Simulation summary

We ran G₀W₀@r2SCAN on Bi2Pb2Ba in R-3m and found that its inelastic mean free path of electrons at 5 eV by G0W0 is 1.5 nm, its lifetime of holes at 2 eV by G0W0 is 18.5 fs and its inelastic mean free path of holes at 2 eV by G0W0 is 7.4 nm. When chalcopyrite CuTlSe2 is calculated with G₀W₀@r2SCAN, the inelastic mean free path of electrons at 5 eV by G0W0 is 1.3 nm, the lifetime of holes at 2 eV by G0W0 is 4.9 fs and the inelastic mean free path of holes at 2 eV by G0W0 is 0.53 nm. When Sn2CuAs3 in Cc is calculated with G₀W₀@r2SCAN, the inelastic mean free path of electrons at 5 eV by G0W0 is 1.4 nm, the lifetime of holes at 2 eV by G0W0 is 14.9 fs and the inelastic mean free path of holes at 2 eV by G0W0 is 3.0 nm. We ran G₀W₀@r2SCAN on AgTe3 in Im-3m and found that its inelastic mean free path of electrons at 5 eV by G0W0 is 3.8 nm, its lifetime of holes at 2 eV by G0W0 is 4.3 fs and its inelastic mean free path of holes at 2 eV by G0W0 is 4.2 nm. We ran G₀W₀@r2SCAN on Bi2MgCa in P4/nmm and found that its inelastic mean free path of electrons at 5 eV by G0W0 is 1.1 nm, its lifetime of holes at 2 eV by G0W0 is 10.4 fs and its inelastic mean free path of holes at 2 eV by G0W0 is 6.3 nm. We ran G₀W₀@r2SCAN on Mo3RbS3 in P6_3/m and found that its inelastic mean free path of electrons at 5 eV by G0W0 is 1.7 nm.